[an independent-particle absorption spectrum (r2SCAN, shifted to HSE06's gap)] Cs1 Lu1 O2 (I4̄2d), gap: HSE06, wavelength: 589, thickness: 500: computed absorption onset offset E_onset − Eg = 1.04 eV, polarization anisotropy of the absorption onset = 0.14 eV, α at λ = 589 nm = 0.00 per μm, maximum theoretical power conversion efficiency (PCE) of a solar absorber layer 500 nm thick = 0.0 %, real part of the complex refractive index at 589 nm = 1.81, 589 nm birefringence = 0.019
[r2SCAN+rVV10] Ba2 F1 N1 (R3̄m), gap: own, wavelength: 589, thickness: 500: computed absorption onset offset E_onset − Eg = 0.23 eV, computed EP at the smallest direct gap = 0.05 eV, real part of the complex refractive index at 589 nm = 2.53, 589 nm birefringence = 0.135
[an independent-particle absorption spectrum (r2SCAN+D4, shifted to HSE06's gap)] Br4 S1 W1 (I4), gap: HSE06, wavelength: 589, thickness: 500: computed absorption onset offset E_onset − Eg = 0.10 eV, polarization anisotropy of the absorption onset = 0.03 eV, α at λ = 589 nm = 0.00 per μm, maximum theoretical power conversion efficiency (PCE) of a solar absorber layer 500 nm thick = 15.1 %, real part of the complex refractive index at 589 nm = 2.66, 589 nm birefringence = 0.278
[r2SCAN meta-GGA] SrUO4 (R-3m): computed absorption onset offset E_onset − Eg = 0.32 eV
[an independent-particle absorption spectrum (r2SCAN+rVV10, shifted to HSE06's gap)] As5 Li11 Si6 Te22 (C2), gap: HSE06, wavelength: 589, thickness: 30: computed absorption onset offset E_onset − Eg = 0.23 eV, real part of the complex refractive index at 589 nm = 4.94, 589 nm birefringence = 0.573
[an independent-particle absorption spectrum (r2SCAN, shifted to HSE06's gap)] Ca4 Sn1 Te5 (I4/m), gap: HSE06, wavelength: 589, thickness: 500: computed absorption onset offset E_onset − Eg = 0.08 eV, real part of the complex refractive index at 589 nm = 2.45, 589 nm birefringence = 1.040
[an independent-particle absorption spectrum (r2SCAN, shifted to HSE06's gap)] Ba2 Li1 Mg2 N3 (P6₃/mmc), gap: HSE06, wavelength: 589, thickness: 50: computed absorption onset offset E_onset − Eg = 0.16 eV, real part of the complex refractive index at 589 nm = 2.97, 589 nm birefringence = 0.497
[an independent-particle absorption spectrum (r2SCAN, shifted to HSE06's gap)] BaCu2S2 (I4/mmm), gap: HSE06, wavelength: 589, thickness: 500: computed absorption onset offset E_onset − Eg = 0.00 eV, real part of the complex refractive index at 589 nm = 2.87, 589 nm birefringence = 0.365